Computed values

crystal; case; method; remark; result
OH-terminated amorphous HfO2 (6.7 OH nm⁻²); Al atom (bonded to C and 2 Cl, and to 2 O of the surface) of intact adsorbed AlMeCl2, adsorbed at a surface density of 0.84 × 10¹⁴ per cm²; PBEsol ΔSCF on r2SCAN+rVV10 geometries; "its lab check passed, but had no case like this; one small patch, and a learned potential made the glass; partly dissociated, with a bond stretched by over 18%; its calibration, in a metal, may not carry over"; Al 2p3/2 binding energy (referenced to the vacuum level of the adsorbate-free surface, calibrated to one measured line) 78.35 eV
bare W(110); "Al atom (in CH3Al; bonded to C, and to 4 W of the surface) of the adsorbed product of the step AlMe2* → AlMe* + Me* (earlier: AlMe3 monomer dissociates at its bond to Me), coverage 0.88 per nm²"; PBEsol ΔSCF on r2SCAN+rVV10 geometries; "its lab check passed, but had no case like this; its calibration, in a metal, may not carry over; the product may have lower forms"; Al 2p3/2 core-level binding energy relative to E_F (calibrated against one experimental peak) 71.98 eV
OH-terminated amorphous SiO2 (4.1 OH nm⁻²); "Al atom (in C4H10AlO; bonded to O and C, and to 2 O of the surface) of the adsorbed product of the step O-H* + AlMe2(OiPr) → O-AlMe(OiPr)* + CH4, adsorbed at a surface density of 0.69 × 10¹⁴ per cm²"; r2SCAN ΔSCF on r2SCAN+rVV10 geometries; "its lab check passed, but had no case like this; one small patch, and a learned potential made the glass; the surface is metastable, as it has a lower form; its calibration, in a metal, may not carry over; the product may have lower forms"; Al 2p3/2 binding energy (referenced to the vacuum level of the adsorbate-free surface, calibrated to one measured line) 79.62 eV
(0001)-oriented α-Al2O3 with its surface hydroxylated to 15.3 bridging OH per nm²; "Al atom (in C4H13AlN; bonded to 2 H and N, and to 2 O of the surface) of the adsorbed product of the step O-H* + AlH3(NEtMe2) → O-AlH2(NEtMe2)* + H2, adsorbed at a surface density of 0.73 × 10¹⁴ per cm²"; HSE06 ΔSCF on r2SCAN+rVV10 geometries; "its lab check passed, but had no case like this; its calibration, in a metal, may not carry over; the product may have lower forms"; Al 2p3/2 binding energy (referenced to the vacuum level of the adsorbate-free surface, calibrated to one measured line) 77.28 eV
clean Al(111); "surface Al atom (bonded to 8 Al, and to Mo of the adsorbate; 0.1 Å below the adsorbate-free surface's top heavy atom) beside reacted MoF6 (split into F4Mo (on Al) and 2 × F (on Al)), adsorbed at a surface density of 0.91 × 10¹⁴ per cm²"; RPBE ΔSCF on r2SCAN+rVV10 geometries; "its lab check passed, but had no case like this; other products may be lower"; "Al 2p3/2 core-level binding energy relative to E_F (calibrated against one experimental peak) 72.28 eV; Al 2p3/2 CLS relative to the substrate component -0.36 eV"
bare AlN (10-10) substrate; "surface Al atom (bonded to 3 N, and to I of the adsorbate; level with the adsorbate-free surface's top heavy atom) beside reacted SiH2I2 (split into H2ISi (on Al and N) and I (on Al)), adsorbed at a surface density of 1.08 × 10¹⁴ per cm²"; r2SCAN ΔSCF on r2SCAN+rVV10 geometries; "its lab check passed, but had no case like this; its calibration, in a metal, may not carry over; other products may be lower"; Al 2p3/2 binding energy (referenced to the vacuum level of the adsorbate-free surface, calibrated to one measured line) 78.72 eV
clean Ta(110); "Al atom (in C5H12AlO; bonded to O and 2 C, and to 2 Ta of the surface) of reacted AlMe2(OiPr) (split into C5H12AlO (on Ta) and H (on Ta)), adsorbed at a surface density of 0.81 × 10¹⁴ per cm²"; PBEsol ΔSCF on r2SCAN+rVV10 geometries; "its lab check passed, but had no case like this; its calibration, in a metal, may not carry over; other products may be lower"; Al 2p3/2 core-level binding energy relative to E_F (calibrated against one experimental peak) 72.87 eV
Si(100)-(2×1):Cl with Cl–Si–Si–Cl dimers; "Al atom (in C6H18AlN3; bonded to 3 N, and to Cl of the surface) of reacted Al(NMe2)3 (turned into C6H18AlClN3 (with Cl from the slab, on Si)), adsorbed at a surface density of 0.85 × 10¹⁴ per cm²"; PBEsol ΔSCF on r2SCAN+rVV10 geometries; "its lab check passed, but had no case like this; its calibration, in a metal, may not carry over; other products may be lower"; Al 2p3/2 binding energy (referenced to the vacuum level of the adsorbate-free surface, calibrated to one measured line) 78.05 eV
clean Ru(0001); Al atom (bonded to 3 Ru of the surface) of the adsorbed product of the step AlMe2* → AlMe* + Me* (earlier: AlMe3 monomer dissociates at its bond to Me), adsorbed at a surface density of 0.99 × 10¹⁴ per cm²; PBEsol ΔSCF on r2SCAN+rVV10 geometries; "its lab check passed, but had no case like this; one Me had left the Al atom beforehand, which the equation doesn't show; its calibration, in a metal, may not carry over; the product may have lower forms"; Al 2p3/2 core-level binding energy relative to E_F (calibrated against one experimental peak) 72.14 eV
OH-terminated amorphous Ta2O5 (4.7 OH nm⁻²); "Al atom (in AlCl2; bonded to 2 Cl, and to 3 O of the surface) of the adsorbed product of the step O-H* + AlCl3 → O-AlCl2* + HCl, adsorbed at a surface density of 0.79 × 10¹⁴ per cm²"; HSE06 ΔSCF on r2SCAN+rVV10 geometries; "its lab check passed, but had no case like this; one small patch, and a learned potential made the glass; the surface is metastable, as it has a lower form; its calibration, in a metal, may not carry over; the product may have lower forms"; Al 2p3/2 binding energy (referenced to the vacuum level of the adsorbate-free surface, calibrated to one measured line) 79.20 eV
bare Pd(111); "Al atom (in C2H6Al; bonded to 2 C, and to 3 Pd of the surface) of the adsorbed product of the step AlMe3 → AlMe2* + Me*, coverage 0.95 per nm²"; PBEsol ΔSCF on r2SCAN+rVV10 geometries; "its lab check passed, but had no case like this; its calibration, in a metal, may not carry over; the product may have lower forms"; Al 2p3/2 core-level binding energy relative to E_F (calibrated against one experimental peak) 72.58 eV
ZnO(10-10) (wurtzite), hydroxylated, with 3.0 terminal OH/nm², 3.0 bridging OH/nm² and 3.0 H2O/nm²; "Al atom (in C2H6Al; bonded to 2 C, and to 2 O of the surface) of the adsorbed product of the step O-H* + AlMe3 → O-AlMe2* + CH4, adsorbed at a surface density of 0.75 × 10¹⁴ per cm²"; HSE06 ΔSCF on r2SCAN+rVV10 geometries; "its lab check passed, but had no case like this; its calibration, in a metal, may not carry over; the product may have lower forms"; Al 2p3/2 binding energy (referenced to the vacuum level of the adsorbate-free surface, calibrated to one measured line) 77.62 eV
(100)-oriented Si0.5Ge0.5 in the 2×1 dimer reconstruction with one chemisorbed Cl at every dimer atom; "Al atom (in C2H6Al; bonded to 2 C, and to 2 Cl of the surface) of reacted AlMe3 (split into C2H6AlCl (with Cl from the slab, on Cl) and CH3 (on Si)), adsorbed at a surface density of 0.82 × 10¹⁴ per cm²"; HSE06 ΔSCF on r2SCAN+rVV10 geometries; "its lab check passed, but had no case like this; one random arrangement of the alloy; its calibration, in a metal, may not carry over; other products may be lower"; Al 2p3/2 binding energy (referenced to the vacuum level of the adsorbate-free surface, calibrated to one measured line) 78.92 eV
hydroxylated anatase TiO2(001) slab with 4.7 terminally bound OH per nm² of surface; Al atom (bonded to 3 C, and to O of the surface) of intact adsorbed AlMe3, adsorbed at a surface density of 0.78 × 10¹⁴ per cm²; HSE06 ΔSCF on r2SCAN+rVV10 geometries; "its lab check passed, but had no case like this; the real surface's full reconstruction is left out; its calibration, in a metal, may not carry over; at best metastable, as a reacted form is lower"; Al 2p3/2 binding energy (referenced to the vacuum level of the adsorbate-free surface, calibrated to one measured line) 77.32 eV